DFT results

We ran r²SCAN+rVV10 shifted to the HSE06 gap on YPTeS$_{3}$ (P$\bar{1}$) and found that its n(0) is 2.49, its electronic contribution to the dielectric constant is 6.20, its refractive index at a wavelength of 589 nm is 2.68, its birefringence in the long-wavelength limit is 0.253, its 589 nm birefringence is 0.388 and its direct absorption edge (α = 1 μm⁻¹) is 1.71 eV.

We ran r2SCAN on the Fe-Au compound FeAu$_{2}$ (I4/mmm) and found that its real part ε$_{1}$ of the complex permittivity for 633 nm light is -11 and its absorptive part ε$_{2}$ of the complex permittivity for 633 nm light is 20.